{"compound": "a-SiOCN (11 at.% H, Si40O40N18C10H14 supercell)", "system": "reaction Si-N + H2 → Si-H + H-N of one molecule with one Si-N bond, at one 1.75 Å bond picked for a low product, with the attacked Si bonded to 2 O and 2 N, and the leaving N to 3 Si at angles of 125° and 126° to the bond, with the molecule beside it, before it reacts", "method": "r²SCAN+rVV10", "remark": "the glass is a bond-switching model", "separation between the Si under attack and the departing N [angstrom]": 1.75, "distance between the attacked Si and the attacking H of the molecule [angstrom]": 4.06, "H···H distance (attacking atom of the molecule to transferred atom) [angstrom]": 0.75, "interatomic distance between the departing N and the migrating H [angstrom]": 3.33}
{"compound": "amorphous Si2N2O", "system": "reaction Si-N + H2O → Si-OH + H-N of one molecule with one Si-N bond, at one 1.75 Å bond picked as typical, with the attacked Si bonded to 1 O and 3 N, and the leaving N to 3 Si at angles of 87° and 134° to the bond, with the molecule beside it, before it reacts", "method": "r²SCAN+rVV10", "remark": "a learned potential made the glass; other bonds change too", "separation between the Si under attack and the departing N [angstrom]": 1.75, "distance between the attacked Si and the O of the molecule [angstrom]": 4.13, "separation of the migrating hydrogen from the molecule-derived oxygen [angstrom]": 1.09, "interatomic distance between the departing N and the migrating H [angstrom]": 4.34}
{"compound": "silicon-rich hydrogenated amorphous silicon nitride (SiN:H) with 13% H (modelled as Si52N56H16)", "system": "reaction Si-N + HF → Si-F + H-N of one molecule with one Si-N bond, at one 1.75 Å bond picked as typical, with the attacked Si bonded to 1 H and 3 N, and the leaving N to 3 Si at angles of 108° and 125° to the bond, in the product", "method": "r²SCAN+rVV10", "remark": "the glass is a bond-switching model; the attacked bond doesn't fully break", "separation between the Si under attack and the departing N [angstrom]": 1.90, "distance between the attacked Si and the F of the molecule [angstrom]": 1.73, "separation of the migrating hydrogen from the molecule-derived fluorine [angstrom]": 2.00, "interatomic distance between the departing N and the migrating H [angstrom]": 1.03}
{"compound": "hydrogenated amorphous silicon nitride (a-SiN:H, 20 at.% H, Si44N62H26 supercell)", "system": "reaction Si-N + HF → Si-F + H-N of one molecule with one Si-N bond, product structure, from one representative bond of length 1.8 Å between the attacked Si (bound to 4 N) and the departing N (bound to 3 Si, at 113° and 140° to the bond)", "method": "r²SCAN+rVV10", "remark": "the glass is a bond-switching model; the attacked bond doesn't fully break", "separation between the Si under attack and the departing N [angstrom]": 2.01, "distance between the attacked Si and the F of the molecule [angstrom]": 1.69, "separation of the migrating hydrogen from the molecule-derived fluorine [angstrom]": 3.25, "interatomic distance between the departing N and the migrating H [angstrom]": 1.03}
{"compound": "hydrogenated amorphous silicon carbonitride (SiCN:H) with 39% H (modelled as Si36N22C28H54)", "system": "reaction Si-N + HBr → Si-Br + H-N of one molecule with one Si-N bond, at one 1.77 Å bond picked as typical, with the attacked Si bonded to 1 N and 3 C, and the leaving N to 3 Si at angles of 113° and 119° to the bond, in the product", "method": "r²SCAN+rVV10", "remark": "the glass is a bond-switching model", "separation between the Si under attack and the departing N [angstrom]": 3.28, "distance between the attacked Si and the Br of the molecule [angstrom]": 2.35, "separation of the migrating hydrogen from the molecule-derived bromine [angstrom]": 2.24, "interatomic distance between the departing N and the migrating H [angstrom]": 1.02}
{"compound": "a-Si4O5N2", "system": "reaction Si-N + NH3 → Si-NH2 + H-N of one molecule with one Si-N bond, at one 1.76 Å bond picked as typical, with the attacked Si bonded to 3 O and 1 N, and the leaving N to 3 Si at angles of 111° and 119° to the bond, in the product", "method": "r²SCAN+rVV10", "remark": "a learned potential made the glass", "separation between the Si under attack and the departing N [angstrom]": 3.59, "distance between the attacked Si and the N of the molecule [angstrom]": 1.70, "separation of the migrating hydrogen from the molecule-derived nitrogen [angstrom]": 2.90, "interatomic distance between the departing N and the migrating H [angstrom]": 1.02}